r²SCAN gives W on Ir's site in IrSi (space group Pnma) a Bader charge on W of 0.71 e, a μ(W) of 0.29 Bohr magnetons, a trace of the relaxation volume tensor of 2.6 Å3, a shortest tungsten-silicon distance of 2.52 angstrom and a shortest tungsten-iridium distance of 2.71 angstrom.

r2SCAN on r2SCAN+rVV10 geometries gives a surface W atom (bonded to 10 W, and to 2 C and W of the adsorbate; level with the adsorbate-free surface's top heavy atom) beside the adsorbed product of the step W(CO)5* → W(CO)4* + CO* (earlier: W(CO)6 dissociates at its bond to CO) on bare (110)-oriented tungsten surface (surface coverage 0.88 nm⁻²) (remark: the product may have lower forms) a W Bader charge (ground state) of 0.49 e and a net Bader charge of the core-ionized tungsten atom, core-hole charge included of -0.11 e.